compound & case & functional & r$_{min}$(Rh–S), charge state q = +2 [Å] & off-center displacement of Rh (charge state +2) [Å] & r$_{min}$(Rh–S), charge state q = 0 [Å] & off-center displacement of Rh (charge state 0) [Å] \\
\hline
hexagonal cadmium(II) sulfide & $\mathrm{Rh_{Cd}}$ & HSE06 & 2.25 & 0.08 & 2.42 & 0.02 \\